First-principles data

β-Sn in I41/amd, -1.2% biaxial strain in the (100) plane by HSE => average DOS within approximately ±0.2 eV of the Fermi level 0.401 states/eV per atom, mean Fermi velocity ⟨vF⟩ 14.78 10⁵ m/s
orthorhombic Ag₃Al in Cmmm, #65, lattice fixed to that of Zn₃Al by vdW-DF-cx => average DOS within approximately ±0.2 eV of the Fermi level 0.270 states/eV per atom
tetragonal CdHg₂ZnTe₄ in P4̄m2, #115, (110) in-plane biaxial strain of -1% by evGW0@r2SCAN => calculated min. direct gap 0.757 eV
tetragonal TiZrCrRu in P4mm, #99 by r²SCAN => average DOS within approximately ±0.2 eV of the Fermi level 0.785 states/eV per atom, mean Fermi velocity ⟨vF⟩ 3.219 10⁵ m/s, spin polarization near EF -69.90 %, largest local magnetic moment (spin contribution) 2.301 μ_B